Simulation summary

DFT-PBEsol gives Li2TaNbO6 (#146) an energy of mixing ΔE_mix (reference states: LiNbO3 and LiTaO3, both in space group R-3) of 1.035 meV/atom.